## Zr₃P [P4₂/n, #86]
r2SCAN meta-GGA results
bulk modulus B: 129 GPa

## chalcopyrite ZnSnP2 [I-42d]
r2SCAN+rVV10 results
formation energy per atom: -0.3 eV per atom
observed: formation enthalpy -86.6 kJ/mol